Simulation summary

compound	symmetry	case	method	result	lab value
LuMg4Al3Cr4S16	P2/m	-	r2SCAN meta-GGA	crystallographic density Dx 3.29 g/cc; formation energy with respect to competing phases 21 meV atom⁻¹; cohesive energy of the solid 4.37 eV/atom	-
GaF3	R-3c	-	r2SCAN+U	crystallographic density Dx 4.57 g/cc; formation energy with respect to competing phases -1045 meV atom⁻¹	density = 4.47 g/cm³ (trigonal, heated in F2 at 630 C)
Rb2LiYF6	Fm-3m	-	r2SCAN meta-GGA	crystallographic density Dx 4.08 g/cc; formation energy with respect to competing phases 30 meV atom⁻¹; cohesive energy of the solid 4.85 eV/atom	-
MgZr3Ni8	R3m	-	r2SCAN meta-GGA	crystallographic density Dx 7.90 g/cc; formation energy with respect to competing phases 16 meV atom⁻¹; cohesive energy of the solid 5.05 eV/atom; DOS at EF 0.67 per eV per atom	-
HfAl4C4	P-3m1	-	r2SCAN meta-GGA	crystallographic density Dx 5.30 g/cc; formation energy with respect to competing phases 12 meV atom⁻¹; cohesive energy of the solid 6.11 eV/atom; DOS at EF 0.13 per eV per atom	-
Si64O	R-3m	no spin	r2SCAN meta-GGA	crystallographic density Dx 2.31 g/cc; cohesive energy of the solid 4.68 eV/atom	-
ZrTiPd	P4/nmm	-	r2SCAN+rVV10	crystallographic density Dx 7.64 g/cc; formation energy with respect to competing phases 21 meV atom⁻¹; cohesive energy of the solid 5.56 eV/atom; DOS at EF 0.82 per eV per atom	-
Cu2MgSiSe4	I-42m	-	r2SCAN meta-GGA	crystallographic density Dx 4.69 g/cc; formation energy with respect to competing phases 15 meV atom⁻¹; cohesive energy of the solid 3.68 eV/atom	Cu2MgSiSe4 (phase not stated): density = 4.676 g/cm³ (single crystal, orthorhombic, calculated from X-ray cell)
RbLuZnS3	Cmcm	-	r2SCAN+rVV10	crystallographic density Dx 4.80 g/cc; formation energy with respect to competing phases 2 meV atom⁻¹; cohesive energy of the solid 4.46 eV/atom	-
famatinite-type Cu3AsSe4	-	-	r2SCAN meta-GGA	crystallographic density Dx 5.64 g/cc; formation energy with respect to competing phases -7 meV atom⁻¹; cohesive energy of the solid 3.28 eV/atom; DOS at EF 0.24 per eV per atom	density = 5.61 g/cm³
CsAuSiSe3	C2/m	-	r2SCAN+rVV10	crystallographic density Dx 5.26 g/cc; formation energy with respect to competing phases 5 meV atom⁻¹; cohesive energy of the solid 3.67 eV/atom	-
BaMo6Te3S3	P-6	-	r2SCAN+rVV10	crystallographic density Dx 6.14 g/cc; formation energy with respect to competing phases 24 meV atom⁻¹; cohesive energy of the solid 4.98 eV/atom; DOS at EF 0.01 per eV per atom	-
In3AsSe3	R3m	-	r2SCAN+rVV10	crystallographic density Dx 5.46 g/cc; formation energy with respect to competing phases 1 meV atom⁻¹; cohesive energy of the solid 3.31 eV/atom	-
TiPd2Zn	I4/mmm	-	r2SCAN meta-GGA	crystallographic density Dx 9.32 g/cc; formation energy with respect to competing phases -22 meV atom⁻¹; cohesive energy of the solid 4.22 eV/atom; DOS at EF 0.32 per eV per atom	-
LiMgIrGa	F-43m	-	r2SCAN meta-GGA	crystallographic density Dx 8.44 g/cc; formation energy with respect to competing phases -25 meV atom⁻¹; cohesive energy of the solid 3.82 eV/atom; DOS at EF 0.32 per eV per atom	-
Ni16Ti7GeO32	P-43m	-	HSE06 hybrid DFT	crystallographic density Dx 5.36 g/cc; formation energy with respect to competing phases 0 meV atom⁻¹	-
ThIrGa	P-62m	-	GGA-PBEsol	crystallographic density Dx 13.67 g/cc; formation energy with respect to competing phases -71 meV atom⁻¹; DOS at EF 0.60 per eV per atom	-
KMnP3O9	P-6c2	-	r2SCAN+U	crystallographic density Dx 2.81 g/cc; formation energy with respect to competing phases -5 meV atom⁻¹	-
Sr3Ni2O6	I4/mmm	-	r2SCAN meta-GGA	crystallographic density Dx 5.51 g/cc; formation energy with respect to competing phases 38 meV atom⁻¹; cohesive energy of the solid 5.05 eV/atom; DOS at EF 0.22 per eV per atom	-
LuY7Mo8F48	R-3	-	r2SCAN+U	crystallographic density Dx 3.62 g/cc; formation energy with respect to competing phases 52 meV atom⁻¹	-
TiMoN2	P-6m2	-	r2SCAN meta-GGA	crystallographic density Dx 7.26 g/cc; formation energy with respect to competing phases 77 meV atom⁻¹; cohesive energy of the solid 6.14 eV/atom; DOS at EF 0.26 per eV per atom	-
langasite-type Ba3Zn3(TeO6)(PO4)2	-	-	r2SCAN+rVV10	crystallographic density Dx 5.22 g/cc; formation energy with respect to competing phases 4 meV atom⁻¹; cohesive energy of the solid 5.14 eV/atom	-
Y2RuIn	P4/mmm	-	r2SCAN meta-GGA	crystallographic density Dx 7.05 g/cc; formation energy with respect to competing phases -19 meV atom⁻¹; cohesive energy of the solid 4.76 eV/atom; DOS at EF 0.40 per eV per atom	-
BaGa2Se4	Cccm	-	r2SCAN+rVV10	crystallographic density Dx 4.91 g/cc; formation energy with respect to competing phases -29 meV atom⁻¹; cohesive energy of the solid 4.00 eV/atom	density = 4.78 g/cm³ (SrAl2Se4 type, directly measured density)
NaB6	Pm-3m	-	GGA-PBEsol	crystallographic density Dx 2.04 g/cc; formation energy with respect to competing phases 74 meV atom⁻¹; DOS at EF 0.18 per eV per atom	NaB6 (phase not stated): density = 2.12 g/cm³ (300 K, pycnometric)
CaZnSn	P6_3/mmc	-	r2SCAN+rVV10	crystallographic density Dx 5.04 g/cc; formation energy with respect to competing phases 31 meV atom⁻¹; cohesive energy of the solid 3.03 eV/atom; DOS at EF 0.09 per eV per atom	-
Th2CoC	Cmcm	-	r2SCAN meta-GGA	crystallographic density Dx 11.24 g/cc; formation energy with respect to competing phases 9 meV atom⁻¹; cohesive energy of the solid 6.35 eV/atom; DOS at EF 0.58 per eV per atom	-
Li4Ti3Nb2V3O16	Cm	-	r2SCAN meta-GGA	crystallographic density Dx 4.36 g/cc; formation energy with respect to competing phases 26 meV atom⁻¹; cohesive energy of the solid 6.14 eV/atom	-
WRu2	Cmcm	-	r2SCAN meta-GGA	crystallographic density Dx 14.94 g/cc; formation energy with respect to competing phases 102 meV atom⁻¹; cohesive energy of the solid 6.80 eV/atom; DOS at EF 0.94 per eV per atom	-
SrAu2GeSe4	C222_1	-	r2SCAN+rVV10	crystallographic density Dx 7.07 g/cc; formation energy with respect to competing phases 11 meV atom⁻¹; cohesive energy of the solid 3.78 eV/atom	-
Mg7Cd24ZnTe32	Fmm2	-	HSEsol	crystallographic density Dx 5.42 g/cc; formation energy with respect to competing phases 3 meV atom⁻¹	-
TmPt3	Pm-3m	-	r2SCAN meta-GGA	crystallographic density Dx 18.74 g/cc; formation energy with respect to competing phases -140 meV atom⁻¹; DOS at EF 0.73 per eV per atom	-